Simulation summary

r2SCAN meta-GGA gives TiGeO4 (I-4m2, tetragonal) an energy of formation of -2.56 eV/atom.